When the (10-10) surface of Po (R-3m) (6.9 Å film) is calculated with r2SCAN meta-GGA, the vacuum work function is 4.7 eV.